## B11 AgTi (space group P4/nmm), tin dopant on a titanium site (Sn_{Ti}), 1 in 16
vdW-DF-cx results
remark: doubtful: it includes the strain energy of another functional's geometry
substitution energy: -0.1 eV

## SnGeSi10 (space group Pmm2), lead dopant on a silicon site (Pb_{Si}) (site 8 of 10), 1 in 20
AM05 results
remark: doubtful: it includes the strain energy of another functional's geometry
substitution energy: 1.1 eV

## MgSr2TeO6 (space group C2/m), lutetium dopant on a strontium site (Lu_{Sr}), 1 in 6
DFT-PBEsol results
substitution energy: 0.5 eV

## In9Y2La (space group P4/mmm), lead dopant on an indium site (Pb_{In}) (site 3 of 4), 1 in 18
DFT-PBEsol results
substitution energy: 0.3 eV

## beta-Mn-type Al2Mo3C, sodium dopant on a molybdenum site (Na_{Mo}), 1 in 12
DFT-PBEsol results
substitution energy: 2.2 eV

## Mg3CrN4 (space group Pmn21), O substituting for N (site 2 of 3), 1 in 16
DFT-HSE06 results
substitution energy: -3.5 eV

## Hf8CN4 (space group R-3m), zirconium dopant on a hafnium site (Zr_{Hf}) (3-fold site), 1 in 32
BEEF-vdW results
remark: doubtful: it includes the strain energy of another functional's geometry
substitution energy: -0.1 eV

## InHf3N2 (space group P63/mmc), aluminum dopant on an indium site (Al_{In}), 1 in 6
DFT-PBEsol results
substitution energy: -0.1 eV

## TlBr (space group P63/mmc), Hg substituting for Tl, 1 in 18
DFT-r2SCAN results
substitution energy: 1.9 eV

## Cr6AlP (space group Pm-3), Cu substituting for Cr, 1 in 24
r2SCAN+rVV10 results
substitution energy: 1.5 eV

## IrFe4Cr (space group F-43m), rhodium dopant on an iridium site (Rh_{Ir}), 1 in 4
DFT-PBEsol results
remark: doubtful
substitution energy: 0.2 eV

## Al10Cu2Pt3 (space group I4/mmm), cobalt dopant on a copper site (Co_{Cu}), 1 in 4
DFT-r2SCAN results
substitution energy: 0.0 eV

## Cd2Mg2SeTe3 (space group R3m), indium dopant on a cadmium site (In_{Cd}) (next to 4 Te), 1 in 8
GAM results
remark: doubtful: it includes the strain energy of another functional's geometry
substitution energy: 0.8 eV

## CoTiSi (space group P-62m), tantalum dopant on a titanium site (Ta_{Ti}), 1 in 9
r2SCAN+SOC results
substitution energy: 0.5 eV

## Ca3Al2P4 (space group C2/c), Ga substituting for Al, 1 in 8
r2SCAN+rVV10 results
remark: doubtful: it includes the strain energy of another functional's geometry
substitution energy: 0.6 eV

## Sn2CdTe3 (space group I4/mmm), bismuth dopant on a tin site (Bi_{Sn}), 1 in 10
DFT (LDA) results
remark: doubtful: it includes the strain energy of another functional's geometry
substitution energy: 0.2 eV